First-principles data

[DFT (r2SCAN)] O₂Rb₂ (Cmce): r2SCAN gap without the coupling = 2.53 eV
[DFT (r2SCAN)] KO₂Sn (P-1): r2SCAN gap without the coupling = 2.98 eV